First-principles data

| Compound | Space group | Functional | Result |
|---|---|---|---|
| rock-salt GaTe | - | WC | density of states within about 0.2 eV of the Fermi level 0.399 states/eV per atom; mean Fermi velocity 11.48 10⁵ m/s |
| tetragonal Ni7Al | I4/mmm, tetragonal | GGA-PBEsol | density of states within about 0.2 eV of the Fermi level 1.277 states/eV per atom; spin polarisation near the Fermi level -68.16 %; largest spin moment on one atom 0.476 μB |